Simulation summary

Compound & Space group & Case & Method & Result & measured \\
\hline
LiPo$_{2}$Y & R-3m & - & DFT-PBEsol & lowest optical phonon at the zone centre (negative if imaginary) 69.68 cm⁻¹ & - \\
AgCu & P21/m & +1.5% uniaxial strain along [001], other dimensions held & DFT-r2SCAN & density of states within about 0.2 eV of the Fermi level 0.297 states/eV per atom; energy relative to the unstrained cell 1.561 meV/atom; uniaxial stress, positive in tension 2.510 GPa & - \\
chalcopyrite CuGaSe$_{2}$ & - & -0.8% biaxial strain in the (110) plane & DFT-HSE06 & lattice constant a 5.644 Å; lattice constant c 11.02 Å; density 5.509 g/cm³; mean distance to the nearest neighbour 2.420 Å; shortest distance from Ga to its first shell of neighbours 2.418 Å; longest distance from Ga to its first shell of neighbours 2.424 Å & unstrained CuGaSe2 (I-42d): a = 5.614 Å; unstrained CuGaSe2 (chalcopyrite, I-42d): density = 5.57 g/cm³ (X-ray density, X-ray diffraction) \\
VCrPt6 & P4/mmm & - & SevenNet-l3i5 (machine-learned potential) & lowest optical phonon at the zone centre (negative if imaginary) 71.57 cm⁻¹ & - \\
Sc3Ru2Zn4 & C2/m & - & r2SCAN+SOC & density of states within about 0.2 eV of the Fermi level 0.438 states/eV per atom & - \\
AlFeRu$_{2}$ & Fm-3m & spins tetrahedral & DFT-HSE06 & largest spin moment on one atom 3.471 μB & - \\
UIrSb & F-43m & - & DFT-HSE06 & density of states within about 0.2 eV of the Fermi level 1.315 states/eV per atom; spin polarisation near the Fermi level 99.29 %; largest spin moment on one atom 1.964 μB & - \\
BaO$_{3}$Pt & P6$_{3}$22 & - & M06-HF & computed band gap 10.50 eV & - \\
C$_{4}$H$_{8}$I$_{4}$Sn & P-42$_{1}$c & at 1.5 GPa & DD-RSH-CAM & computed band gap 5.30 eV & - \\
C$_{6}$H$_{6}$N$_{4}$O$_{2}$ & P-1 & +3% biaxial strain in the (001) plane, other dimensions held & DFT (LDA) & computed band gap 2.37 eV & - \\
RbScTe$_{2}$ & R-3m & - & AM05 & bulk modulus 30 GPa & - \\
ordered TaW$_{0.5}$Mo$_{0.5}$N$_{2}$ & P3m1 & - & PET-OMAD-S (machine-learned potential) & shear modulus (Hill average) 222.8 GPa; Young's modulus (Hill average) 548.1 GPa; elastic constant C11 595.1 GPa; elastic constant C12 196.9 GPa; elastic constant C13 186.4 GPa; elastic constant C33 720.0 GPa & - \\